First-principles data

| formula | case | functional | shortest Mn-Ni distance from the solute [Å] | shortest Mn-Si distance from the solute [Å] | Bader charge of the Mn solute [e] | Hirshfeld magnetic moment of the Mn solute [μB] | Voronoi volume of the Mn solute [Å³] |
|---|---|---|---|---|---|---|---|
| Mn substituting for Si at the Σ5 (210)[001] symmetric tilt grain boundary in fluorite NiSi2 | most energetically favourable site, 1 impurity atom per 1.30 nm² | DFT (r2SCAN) | 2.48 | 2.48 | 0.73 | 3.67 | 14.7 |